Within r²SCAN+SOC, a RuBiAs(010) slab in #14 (film thickness 6.4 Å) is found to have a density of states within about 0.2 eV of the Fermi level of 0.567 states/eV per atom.